r2SCAN ΔSCF on r2SCAN+rVV10 geometries gives an F atom (in F5W; bonded to W; accepting an H bond from O; one of 5 alike) of the adsorbed product of the step O-H* + WF6 → O-WF5* + HF on low quartz SiO$_{2}$(10$\bar{1}$0) with 7.6 vicinal hydroxyls per nm² (surface coverage 0.76 nm⁻²) (remark: its lab check passed, but had no case like this; the product may have lower forms) a F 1s core ionization energy (relative to the vacuum level of the surface with no adsorbate, calibrated using one experimental peak) of 692.13 eV. r2SCAN gives a pair made of carbon substituting for oxygen and magnesium substituting for hafnium in HfO$_{2}$ (Pca2$_{1}$, #29) (charge +4, at a 4-fold site of O, C1 symmetry, local vibrational mode: the highest of 4, mainly a stretch of O-C) (remark: its lab check passed, but had no case like this) a mode frequency (harmonic) of 1488 1/cm, a harmonic LVM frequency (defect carbon as ¹³C instead of ¹²C) of 1447 1/cm and a harmonic vibrational frequency with ¹⁸O substituted for ¹⁶O at an O site 1.27 Å from the defect C atom of 1470 1/cm. transition-state theory on RPBE//r2SCAN+rVV10 gives the etch step (*Ge)(*GeF)GeF2 + HF(g) → (*Ge)GeF3 + *GeHF (HF breaking the Ge-Ge chain bond; once the site has reacted with 1 F2) on Ge(110), with one F on each top Ge atom (1.36 nm² cell) (remark: r2SCAN+rVV10 missed its lab check on barriers) a log10 of the elementary-step rate per free surface site in s⁻¹ from the gas at p = 1 Torr and T = 25 °C of -19.8, a log10 of the elementary-step rate per free surface site in s⁻¹ from the gas at p = 1 Torr and T = 250 °C of -9.9 and a log10 of the elementary-step rate per free surface site in s⁻¹ from the gas at p = 1 Torr and T = 600 °C of -4.5. HSE06-D3//r2SCAN+rVV10 predicts that ClF$_{3}$ on Si(110) terminated by one H atom per surface Si atom (coverage 0.80 per nm², reacted: split into Cl (on Si) and 3 × F (on Si), 3 Cl-F bonds opened) (remark: not checked against measurements; other products may be lower) has an adsorption energy of the reacted state relative to the gas-phase molecule (negative if exothermic) of -10.87 eV. rev-vdW-DF2 gives C$_{2}$H$_{4}$ bound to the Si-terminated (210) face of HfSi (unit cell with b < c < a) an adsorption zero-point energy difference, adsorbed minus free state of 0.04 eV, an adsorbate net charge from Bader charge analysis of -0.14 e, a work-function difference between the surface with and without the adsorbate, one adsorbate per 1.07 nm² of -0.25 eV and a highest-frequency harmonic mode of the adsorbate of 3145 1/cm. r2SCAN on r2SCAN+rVV10 geometries predicts that intact adsorbed H2S on hydroxylated (0001) slab of wurtzite ZnO (bridging OH: 5.6 nm⁻²) (surface coverage 0.92 nm⁻²) (remark: the slab has an unscreened polarization field; at best metastable, as a reacted form is lower; a bond of the surface opens) has an E$_{vac}$(with adsorbate) − E$_{vac}$(without adsorbate) of 0.74 eV. harmonic transition-state theory on rev-vdW-DF2 gives the reaction ScCp3* + H* → ScCp2* + CpH* on Sc/Si-terminated ScSi(010) (axes c < a < b) (remark: this method missed its lab check on barriers; an adsorbate's ring lies on the surface, and has nearly left its metal; the barrier may be far too high, as the path may not begin at the reactant's lowest pose; only an estimate, as no saddle converged) a common logarithm of the rate constant of the forward reaction in s⁻¹ per site, at 200 °C and unit coverages of 4.6, a common logarithm of the rate constant of the forward reaction in s⁻¹ per site, at 300 °C and unit coverages of 6.2 and a common logarithm of the rate constant of the forward reaction in s⁻¹ per site, at 400 °C and unit coverages of 7.3. optB88-vdW//rev-vdW-DF2 gives CH$_{3}$CH$_{2}$CHCH$_{2}$/Rh(100) (remark: the same calculation in rev-vdW-DF2 missed its lab check on binding energies) a harmonic-oscillator adsorption free energy at 10 Pa, 200 °C of -0.27 eV, a harmonic-oscillator adsorption free energy at 10 Pa, 300 °C of 0.00 eV and a harmonic-oscillator adsorption free energy at 10 Pa, 400 °C of 0.26 eV.